Computed values

4Hc-tantalum diselenide (P63mc, No. 186) by r²SCAN => minimum plasma energy over polarizations 0.56 eV, planar-surface α_s 69 %, negative of the ratio of the real to the imaginary part of the permittivity at 1550 nm 0.88, reflectance R at λ = 1550 nm 73 %, polarization-dependent reflectance difference (1550 nm) 14 points, second-highest principal plasma energy divided by the highest 1
trigonal antimony telluroiodide (SbTeI) (P3m1, No. 156) by DD-RSH-CAM with spin-orbit coupling => theoretical difference between the lowest direct and fundamental band gaps (E_dir − E_g) in DD-RSH-CAM 0.02 eV